DFT results

Within MN12-SX, Ag1 Cu1 [P4/mmm, No. 123] (uniaxial strain ε = +2% along [100]) is found to have a calculated band gap of 0.0 eV.

As1 Ca2 O6 Sc1 [Fm$\bar{3}$m, No. 225] was studied in r2SCAN, where its volume equals 11 Å³ per atom.

Cr5 Fe3 Mn3 Si5 [R3m, No. 160] was studied in PBEsol+DMFT, where its largest lasting moment of a d shell in the paramagnet equals 2.651 μB and its largest instantaneous moment of a d shell equals 3.022 μB.

Ba1 Mg1 O6 Ta1 Y1 [F$\bar{4}$3m, No. 216] was studied in MACE-MPA-0 (machine-learned potential), where its lowest optical phonon at the zone centre (negative if imaginary) equals -271.4 cm⁻¹.

Within PBEsol, Ag1 Gd1 Mg2 [I4/mmm, No. 139] is found to have a lattice constant a of 4.933 Å, a lattice constant c of 7.019 Å, a density of 6.099 g/cm³ and a mean distance to the nearest neighbour of 3.027 Å.

F6 I1 Na1 [R$\bar{3}$m, No. 166] was studied in PBEsol (remark: doubtful), where its mean electron effective mass equals 2.88 electron masses.

Within PBEsol, Ti4GaSn [P-6m2] (+0.5% biaxial strain in the (0001) plane) is found to have a density of states within about 0.2 eV of the Fermi level of 1.030 states/eV per atom, an energy relative to the unstrained cell of 0.355 meV/atom and a mean in-plane stress, positive in tension of 1.503 GPa.

Pt1 Re3 S4 Te4 [R3m, No. 160] was studied in BEEF-vdW (remark: doubtful: it includes the strain energy of another functional's geometry), where its formation energy equals -0.3 eV per atom.

Within r2SCAN, Ca2 Mn1 O4 [I4/mmm, No. 139] (remark: not the ground state) is found to have a net magnetic moment of 0.4 μB per atom.

As3 Ga8 P4 Sb1 [P3m1, No. 156] was studied in r2SCAN, where its onset of strong absorption (10 per μm) equals 2.546 eV, its reflectance at 589 nm equals 33.83 %, its refractive index at 589 nm equals 3.770, its extinction coefficient at 589 nm equals 0.186, its refractive index at 193 nm equals 1.371 and its extinction coefficient at 193 nm equals 2.821.

Within r2SCAN, Bi3 La2 Pd1 Rh4 [P$\bar{4}$m2, No. 115] is found to have a density of 10.67 g/cm³, a mean distance to the nearest neighbour of 2.786 Å, a lattice constant a of 4.198 Å, a lattice constant c of 12.56 Å and a mean distance from the Pd site to its 4 nearest neighbours of 2.893 Å.

Within LDA, Mo1 Se3 Te3 Zr2 [P3m1, No. 156] is found to have a density of states within about 0.2 eV of the Fermi level of 0.451 states/eV per atom.

Ag1 Al1 Ga4 Se8 [P$\bar{4}$2m, No. 111] was studied in MACE-MPA-0+D3(BJ) (machine-learned potential), where its volume equals 24 Å³ per atom.

Within mBJ, As3 Mg2 P1 Sn2 [Pm, No. 6] (remark: doubtful: the gap is so narrow that the bands may be inverted) is found to have a hole mass (harmonic mean over directions) of 0.271 m_e.

Within r²SCAN+SOC, Al2 Pu1 [P6/mmm, No. 191] (remark: not the ground state) is found to have a density of states within about 0.2 eV of the Fermi level of 0.826 states/eV per atom, a largest spin moment on one atom of 4.917 μB and a largest orbital moment on one atom, in size of 1.030 μB.

Cu2CdSnS4 [P1] was studied in WC (remark: doubtful: it includes the strain energy of another functional's geometry), where its energy relative to the I-42m order equals 69.95 meV/atom.

Within PBEsol+DMFT, Hf1 In1 Ti1 [P4/nmm, No. 129] is found to have a largest lasting moment of a d shell in the paramagnet of 0.257 μB, a largest instantaneous moment of a d shell of 1.651 μB and a mass enhancement of the quasiparticles of 1.159.

Within r²SCAN+D3(BJ), 2H-NbS2 [P63/mmc] is found to have a density of states within about 0.2 eV of the Fermi level of 0.883 states/eV per atom.

C2 N2 S2 Se1 [Pnma, No. 62] (ε$_{biax}$ = +1.2% in the (001) plane) was studied in r²SCAN+D3(BJ)-ATM, where its hole mass (harmonic mean over directions) equals 2.367 m_e, its energy relative to the unstrained cell equals 0.284 meV/atom and its mean in-plane stress, positive in tension equals 0.206 GPa.

Measurements on Li3N (P6/mmm) find a band gap of 2.2 eV (300 K). Within r2SCAN, beta-Li$_3$N is found to have a calculated band gap of 1.7 eV.

BAl3P3As [P3m1] was studied in PBEsol, where its transverse speed of sound in a polycrystal equals 4.019 km/s and its elastic Debye temperature equals 501.3 K.

Within TM, H-type La$_2$Si$_2$O$_7$ is found to have a calculated band gap of 5.0 eV.

Within PBEsol, ScMn3S4 [R-3m] is found to have a volume of 16 Å³ per atom.

Within PBEsol+DMFT, Ca3Fe2PbO9 [P-3m1] is found to have a largest lasting moment of a d shell in the paramagnet of 3.185 μB and a largest instantaneous moment of a d shell of 3.423 μB.